First-principles data

formula	space group	system	experiment	theory	remark	result
Cs2GeClBr5	I4mm	-	-	PET-OMat-S (machine-learned potential)	-	bulk modulus B0 8 GPa
La₄Al₂O	I4/mmm	-	-	GGA-PBEsol	-	bulk modulus B0 56 GPa
CdSnAsSb	Cc	under uniaxial strain of -2% in the [001] direction	-	r²SCAN	-	longest As bond length in the first coordination shell 2.664 Å; average Poisson strain 0.575 %
Sr₂TiPtO₆	P4/mcc	-	-	optB88-vdW	-	D(E) averaged from about 0.4 eV below to about 0.4 eV above EF 0.297 states/eV per atom
NbInF3	Pm-3m	-	-	vdW-DF-cx	doubtful: it includes the strain energy of another functional's geometry	E_f -1.80 eV atom⁻¹
bcc Pb	-	under uniaxial strain of +0.5% in the [001] direction	-	MEAM (force field)	-	strain energy per atom 0.043 meV atom⁻¹; uniaxial stress σ (positive in tension) 0.101 GPa
HfZr₂STe₅	Cm	-	-	r2SCAN+D3(BJ)	-	a 15.03 Å; lattice parameter b 3.909 Å; cell parameter along the c axis 9.588 Å; ρ_calc 6.391 g/cm^3; mean nearest-neighbor separation 2.769 Å; ∠(a, c) of the conventional cell 107.9 deg
TaNbWMo	Cmmm	-	TaNbWMo (bcc, Im-3m): density = 13.75 g/cm³ (as-cast, near-equiatomic)	r²SCAN	-	ρ_calc 13.71 g/cm^3; mean nearest-neighbor separation 2.789 Å
PSnF₇	P-1	-	-	optPBE-vdW	-	me* 1.26 m_0
alpha-UO₃	P-3m1	-	-	r²SCAN	-	ΔE (vs. P212121 phase) 48.38 meV atom⁻¹
MgIn2Se4	Fd-3m	-	-	r2SCAN+D3(BJ)	-	computed Eg (direct) 1.537 eV
Rb₄KH₅	R-3m	-	-	r²SCAN	-	computed band gap 3.39 eV
Co5Pd2Ni5	C2/m	-2% biaxial strain in the (010) plane	-	r²SCAN	-	longest Ni bond length in the first coordination shell 2.639 Å; out-of-plane strain normal to (010) 2.266 %
Zr₄PtIn₂Ga	P4/mmm	-	-	PET-MAD-S 1.6 (machine-learned potential)	-	ΔE vs. I4/mmm order -17.68 meV atom⁻¹
Pb3SnTe3S	Cm	-	-	GGA-PBEsol	doubtful	mh* (harmonic average over directions) 0.116 m_0
Ta₇W	Cmmm	under uniaxial strain of -1% in the [100] direction	-	r²SCAN	-	D(E) averaged from about 0.2 eV below to about 0.2 eV above EF 1.142 states/eV per atom; strain energy per atom 0.663 meV atom⁻¹; uniaxial stress σ (positive in tension) -1.603 GPa